DFT results

1. Y2NbBe4S in R-3m, element: Be: PBEsol, harmonic one-dimensional root mean square displacement of beryllium atoms at 298 K (PBEsol) 0.080 Å
2. NH4P in P-1: PBE+D3 E_form -0.1 eV per atom
3. LiTiAl2 in P4/mmm, no. 123: the learned potential PET-MAD energy above the crystal of the lowest-lying other structure found after optimizing both solely with an ML potential 17 meV atom⁻¹
4. Sn2C8(P2O7) in P-3, no. 147: r2SCAN+rVV10 mean atomic volume 15 Å³ per atom
5. Li2SiS3 in Cc, no. 9: PBEsol computed lowest direct bandgap 3.10 eV
6. SrMn2UO6 in Fm-3m, no. 225: r2SCAN+U E_form -1.9 eV per atom
7. Zr5CuP3 in P6_3/mcm, no. 193: r2SCAN density ρ 6.59 g cm⁻³, formation energy ΔEcp relative to the most competing phases 140 meV atom⁻¹, crystal binding energy relative to isolated atoms 5.77 eV per atom, DOS at EF 0.48 per eV per atom
8. CsCo2F7 in P2/c, no. 13: r2SCAN+U density ρ 4.29 g cm⁻³, formation energy ΔEcp relative to the most competing phases 12 meV atom⁻¹
9. TlRu2VO8 in C2, no. 5: r2SCAN mean atomic volume 14 Å³ per atom
10. UFe2Si2 in I4/mmm, no. 139, spin polarization neglected: r2SCAN bulk modulus B0 197 GPa
11. LiFeF4 in C2: a study of an altermagnet's splitting in HSE06 (with r2SCAN+U's k-mesh correction) HSE06-calculated average altermagnetic (AM) splitting of opposite-spin bands 0.043 eV
12. Ba4Fe4O9F2 in C2, no. 5: r2SCAN max. atomic moment 3.66 Bohr magnetons, magnetization 0.00 T, energy gain of the FM state over the most stable alternative spin configuration -345 meV per magnetic atom
13. Li6TaNbS8 in F-43m: r2SCAN mean atomic volume 28 Å³ per atom
14. RbKFe2F6 in I422, no. 97, transition: Néel: r2SCAN+U fit to orders, mean field Néel temperature in the mean-field approximation from a fit to the energies of magnetic configurations 131 K
15. NaVTcO5 in C2/c, no. 15: r2SCAN net magnetic moment μ 0.0 Bohr magnetons per atom
16. KPdCrF6 in P4_2/mmc, no. 131: r2SCAN+U mean atomic volume 15 Å³ per atom
17. AlCrO3 in R32, element: Cr: PBEsol+U+V average linear-response Hubbard U 6.42 eV, average metal–ligand intersite Hubbard V from linear response 0.95 eV, d character of the VBM (PBEsol+U+V) 17 %
18. K5AgAs2 in P6_3/mmc, no. 194: HSE06 computed lowest direct bandgap 1.05 eV
19. Nb6Ni8Be15 in Fm-3m, no. 225: r2SCAN E_form -0.4 eV per atom
20. Mn4Rh4IrSb in R3m: r2SCAN+rVV10 max. atomic moment 3.89 Bohr magnetons, magnetization 1.46 T, abs(P(EF)) 94 %, energy gain of the FM state over the most stable alternative spin configuration 25 meV per magnetic atom
21. NaAgFe2O4 in P-3m1, no. 164, element: Fe: PBEsol+U+V average linear-response Hubbard U 5.81 eV, average metal–ligand intersite Hubbard V from linear response 0.93 eV, d character of the VBM (PBEsol+U+V) 34 %
22. PtSeCl in C2/m, no. 12: r2SCAN+rVV10 E_form -0.5 eV per atom
23. Ba2PbTeO6 in R-3, no. 148: r2SCAN+rVV10 density ρ 7.30 g cm⁻³, formation energy ΔEcp relative to the most competing phases -20 meV atom⁻¹, crystal binding energy relative to isolated atoms 4.89 eV per atom
24. CuAlS2 in P3m1, no. 156: r2SCAN density ρ 3.91 g cm⁻³, formation energy ΔEcp relative to the most competing phases 138 meV atom⁻¹, crystal binding energy relative to isolated atoms 4.18 eV per atom; vs experiment: CuAlS2 (chalcopyrite, I-42d): density 3.47 g/cm³
25. VReO6 in Cm, no. 8: r2SCAN+rVV10 density ρ 5.02 g cm⁻³, formation energy ΔEcp relative to the most competing phases 55 meV atom⁻¹, crystal binding energy relative to isolated atoms 5.72 eV per atom
26. Cs2NaP7 in Cc, no. 9: r2SCAN+rVV10 mean atomic volume 31 Å³ per atom
27. Rb4Hf5O12 in P-3m1, no. 164: HSEsol net magnetic moment μ 0.0 Bohr magnetons per atom
28. CuAuI2 in Cmme, no. 67: HSE06 computed bandgap 2.2 eV
29. CsFeMo2O8 in P-3, no. 147: r2SCAN+U E_form -2.0 eV per atom
30. CrSe in P4_2/mmc, no. 131: r2SCAN+rVV10 max. atomic moment 3.52 Bohr magnetons, magnetization 0.99 T, energy gain of the FM state over the most stable alternative spin configuration 2.5 meV per magnetic atom; vs experiment: CrSe (phase not stated): ordered moment 2.9 μB (for Cr, in the basal plane, only the component perpendicular to c; non-collinear umbrella structure, total moment is larger, neutron diffraction)
31. Au4ICl7 in P1: r2SCAN E_form -0.4 eV per atom
32. Ba2TiTaO6 in Fm-3m, no. 225: r2SCAN bulk modulus B0 173 GPa